Computed values

Compound; Space group; Functional; Remark; Energy of mixing from SrMg2Ag and SrIn2Ag in the P4/mmm structure [meV/atom]
tetragonal SrMgInAg; I4/mmm; MACE-MPA-0 (machine-learned potential); doubtful: the cell and its end members may not have kept one structure; -24.06